At the a hydrogen-like model (on r2SCAN's band mass) level, a La<sub>Zn</sub> center in ilmenite-type ZnSiO<sub>3</sub> in R-3, No. 148 (remark: a hydrogen-like estimate) shows a La donor level below the conduction band minimum (HSE06) of 0.03 eV and a HSE06 ionization energy of the deepest defect level, measured from the nearer band edge of 0.03 eV. According to the study of a defect in HSE06 (with r2SCAN's lattice and size correction), a La<sub>Ca</sub> center in SrCaGaTaO<sub>6</sub> in Pc, No. 7 has a La donor level below the conduction band minimum (HSE06) of 0.63 eV and a HSE06 ionization energy of the deepest defect level, measured from the nearer band edge of 0.63 eV. According to the study of a defect in HSE06 (with r2SCAN+rVV10's lattice and size correction), a La<sub>Sr</sub> center in Sr<sub>2</sub>CaO<sub>3</sub> in C2/m, No. 12 has a La donor level below the conduction band minimum (HSE06) of 0.14 eV and a HSE06 ionization energy of the deepest defect level, measured from the nearer band edge of 0.14 eV. According to the study of a defect in HSE06 (with r2SCAN's lattice and size correction), a La<sub>Ca</sub> center in orthorhombic antiperovskite Ca<sub>3</sub>PN has a La donor level below the conduction band minimum (HSE06) of 0.07 eV and a HSE06 ionization energy of the deepest defect level, measured from the nearer band edge of 0.07 eV. At the a hydrogen-like model (on r2SCAN's band mass) level, a La<sub>Zn</sub> center in ZnO in P6<sub>3</sub>, No. 173 (remark: a hydrogen-like estimate) shows a La donor level below the conduction band minimum (HSE06) of 0.04 eV and a HSE06 ionization energy of the deepest defect level, measured from the nearer band edge of 0.04 eV. At the the study of a defect in HSE06 (with r2SCAN's lattice and size correction) level, La on Ca's site in Ca2BCN in Cmcm shows a La donor level below the conduction band minimum (HSE06) of 0.19 eV and a HSE06 ionization energy of the deepest defect level, measured from the nearer band edge of 0.19 eV.